Compound & Symmetry & Theory & Theoretical ΔE (lowest direct gap − fundamental gap, free-standing 1L) [eV] & Monolayer ionization potential [eV] & Vacuum level difference across the freestanding monolayer [eV] & Theoretical bulk-to-monolayer band-gap widening [eV] & Areal magnetization of an isolated monolayer [μB per nm²] \\
\hline
hexagonal LaHBr2 & P6_3/mmc, hexagonal & rev-vdW-DF2 & 0.11 & 7.29 & 0.00 & 0.15 & 0 \\
trigonal Si2O3ClF & P3, trigonal & r2SCAN+rVV10 & 0.00 & 8.90 & 0.48 & 0.52 & 0 \\
trigonal PbBiInTe4 & P3m1, trigonal & r2SCAN+rVV10 & 0.29 & 5.28 & 0.82 & -0.07 & 0 \\
rhombohedral LuOCl & R-3m, rhombohedral & r2SCAN+rVV10 & 0.46 & 8.22 & 0.00 & 0.14 & 0 \\
TlBiSeBr2 & P21/m & rev-vdW-DF2 & 0.06 & 6.51 & 0.00 & -0.07 & 0 \\
monoclinic P2Se3 & C2, monoclinic & optB86b-vdW & 0.17 & 5.59 & 0.00 & 1.00 & 0 \\
CuBr-IV & P4/nmm, tetragonal & r2SCAN+rVV10 & 0.00 & 5.43 & 0.00 & 0.69 & 0 \\
trigonal ZrBrCl & P-3m1, trigonal & r2SCAN+rVV10 & 0.61 & 4.04 & 0.36 & 0.52 & 0 \\
CaBi2S4 & R-3m & r2SCAN+rVV10 & 0.27 & 6.76 & 0.00 & 0.46 & 0 \\
AcHCl2 & P63/mmc & optB86b-vdW & 0.35 & 7.46 & 0.00 & 0.41 & 0 \\
rhombohedral LiClO4 & R-3, rhombohedral & r2SCAN+rVV10 & 0.00 & 8.66 & 0.00 & 0.30 & 0 \\
monoclinic HSi2O3Cl & Cm, monoclinic & optB86b-vdW & 0.00 & 7.83 & 0.84 & 0.07 & 0 \\